Computed values

CoAuSr2Si2 (P-4m2, no. 115) / SevenNet-0 (machine-learned potential) (remark: not the ground state; doubtful: it relaxed to a cell whose proportions differ from the given one's by over 8%) / formation energy from the elements: -0.37 eV atom⁻¹
TaMoC2 (P63/mmc, no. 194) / DFT-PBEsol / formation energy from the elements: -0.23 eV atom⁻¹
NbRh2Pt (P4/mmm) / PBEsol+SOC (remark: doubtful: it includes the strain energy of another functional's geometry) / formation energy from the elements: -0.61 eV atom⁻¹
SnAg2CaSe4 (I-4, no. 82) / DFT (LDA) / formation energy from the elements: -0.56 eV atom⁻¹